DFT results

HgZn3Te4 (space group I-42m) by DFT (r2SCAN) => volume 30.1 Å³/atom
ordered LuGa₀.₅Al₀.₅O₃ (space group P2₁/c, no. 14) by hybrid DFT (HSE06) => volume 10.3 Å³/atom
MgTi4C2N3 (space group Immm) by DFT (r2SCAN) => volume 9.8 Å³/atom
Al2GeSiS6 (space group Cc) by r²SCAN+rVV10 => volume 23.2 Å³/atom